## In5GaSe6 (Cm), sheet, 1 layer
r2SCAN+D3(BJ) results
cleavage energy: 0.25 J/m²